amorphous InGaZnO4, O atom (bonded to 1 In, 1 Ga and 2 Zn; 2.53 Å from the defect) at interstitial H (charge -1; as H on metal; nearest metals In at 1.8 Å, In at 2.0 Å, Ga at 2.7 Å, Zn at 2.7 Å and Zn at 3.0 Å) by LAK on r2SCAN geometries (remark: such values missed their lab check; a learned potential made the glass; usually not the lowest form at this charge; includes a lasting rearrangement of the glass) → ¹⁷O quadrupolar coupling constant C_Q -2.23 MHz